DFT results

KMg2F5 (Immm), on the lattice of KCd2F5 / HSE06+BSE / binding energy of the lowest Q = 0 exciton 1.754 eV / lowest bright exciton energy 5.696 eV / 589 nm refractive index with excitonic contributions included 1.429
Cs2InCl5 (#123) / HSE06+BSE / binding energy of the lowest Q = 0 exciton 1.481 eV / lowest bright exciton energy 3.442 eV / 589 nm refractive index with excitonic contributions included 1.737
C4H8N10O8 (#2) / HSE06+BSE / binding energy of the lowest Q = 0 exciton 2.167 eV / lowest bright exciton energy 2.180 eV
MgB2GeO6 (#148) / HSE06+BSE / binding energy of the lowest Q = 0 exciton 0.875 eV / lowest bright exciton energy 5.973 eV / lowest photon energy hν with α ≥ 10 μm⁻¹ 5.840 eV / reflectance (589 nm) 8.943 % / refractive index n (λ = 589 nm) 1.853
ZrMoWO8 (#8), +1.5% strain along [010], no Poisson relaxation / G0W0+BSE / binding energy of the lowest Q = 0 exciton 0.882 eV / 589 nm refractive index with excitonic contributions included 2.029
C7H5BrO2 (#4) / HSE06+BSE / binding energy of the lowest Q = 0 exciton 1.485 eV / lowest bright exciton energy 2.417 eV
C4H4I2 (P-1) / G0W0+BSE / binding energy of the lowest Q = 0 exciton 1.011 eV / lowest bright exciton energy 4.130 eV / 589 nm refractive index with excitonic contributions included 1.955
double perovskite strontium aluminum tantalate / HSE06+BSE / binding energy of the lowest Q = 0 exciton 0.944 eV / reflectance (589 nm) 11.85 % / refractive index n (λ = 589 nm) 2.050
CaF2 (Pnma) / G0W0+BSE / binding energy of the lowest Q = 0 exciton 1.739 eV / lowest bright exciton energy 10.21 eV / 589 nm refractive index with excitonic contributions included 1.494 [measured: CaF2 (Fm-3m): exciton binding energy = 1 eV (single crystal, from exciton peak to conduction band bottom, spectra accuracy about 0.6 eV, X-ray emission/quantum yield spectra), refractive index = 1.43 (typical value)]
double perovskite strontium yttrium tantalate, under 12 GPa pressure / HSE06+BSE / binding energy of the lowest Q = 0 exciton 0.707 eV / lowest bright exciton energy 5.117 eV / 589 nm refractive index with excitonic contributions included 2.115
carbon disulfide (#136) / HSE06+BSE / binding energy of the lowest Q = 0 exciton 2.871 eV / lowest bright exciton energy 3.224 eV
ScInSe2O8 (#164) / HSE06+BSE (remark: doubtful: the result may have an error that comes from the set-up or the analysis) / binding energy of the lowest Q = 0 exciton 0.891 eV / lowest bright exciton energy 3.308 eV